Simulation summary

r²SCAN predicts that Sn_Ru substitutional defect in amorphous Ru80P20 (average over sites) (remark: a learned potential made the glass) has a QTAIM charge of Sn of 0.69 e, a Bader volume of Sn of 14.8 Å3, an on-site magnetic moment of Sn of 0 Bohr magnetons and a distance from Sn to its nearest neighbor of 2.61 angstrom. HSE06 on r2SCAN geometries predicts that an O atom (bonded to 1 Ga and 3 Zn; 3.31 Å from the defect) at interstitial H (charge -1; as H on metal; nearest metals Ga at 1.5 Å, Zn at 2.8 Å, Zn at 2.9 Å, Ga at 3.1 Å and Ga at 3.2 Å) in amorphous gallium-zinc oxide (1:1 Ga:Zn) (remark: such values missed their lab check; a learned potential made the glass; usually not the lowest form at this charge) has an oxygen-17 quadrupolar coupling C_Q of 2.31 MHz.